Computed values

Q: What does r2SCAN+rVV10 give for intermetallic La6Co2Pt [No. 162]?
A: The resistivity × MFP, worst axis is 22.0 ×10⁻¹⁶ Ω m².

Task: estimate the r2SCAN result for intermetallic TiMo3 [No. 71].
Answer: resistivity × MFP, worst axis 11.5 ×10⁻¹⁶ Ω m²

Task: estimate the r2SCAN result for Y3Al5 [Pnma].
Answer: resistivity × MFP, worst axis 31.2 ×10⁻¹⁶ Ω m²

Q: What does r2SCAN give for Zr2PtAl [Amm2]?
A: The resistivity × MFP, worst axis is 19.1 ×10⁻¹⁶ Ω m².

Q: What does r2SCAN give for Ca2PtGa2 [C2/m]?
A: The resistivity × MFP, worst axis is 49.8 ×10⁻¹⁶ Ω m².

Q: What does r2SCAN give for ordered Zr0.5Ti0.5Al [No. 123]?
A: The resistivity × MFP, worst axis is 14.2 ×10⁻¹⁶ Ω m² and the transport spin polarisation is 2 %.

Task: estimate the r2SCAN result for zirconium nickel silicide (ZrNi4Si2) [No. 136].
Answer: resistivity × MFP, worst axis 16.0 ×10⁻¹⁶ Ω m²

Q: What does r2SCAN give for intermetallic ScTi2Al3 [No. 74]?
A: The resistivity × MFP, worst axis is 26.2 ×10⁻¹⁶ Ω m².

Task: estimate the r2SCAN result for intermetallic LaIn6Sn [No. 65].
Answer: resistivity × MFP, worst axis 13.8 ×10⁻¹⁶ Ω m²

Task: estimate the r2SCAN+rVV10 result for strontium yttrium selenide (Sr4YSe5) [No. 87].
Answer: resistivity × MFP, worst axis 45.0 ×10⁻¹⁶ Ω m²

Q: What does r2SCAN give for scandium cobalt phosphide (ScCo2P2) [No. 129]?
A: The resistivity × MFP, worst axis is 22.9 ×10⁻¹⁶ Ω m² and the transport spin polarisation is 11 %.

Q: What does r2SCAN+rVV10 give for yttrium rhodium antimonide (Y6RhSb2) [No. 189]?
A: The resistivity × MFP, worst axis is 65.1 ×10⁻¹⁶ Ω m² and the transport spin polarisation is 42 %.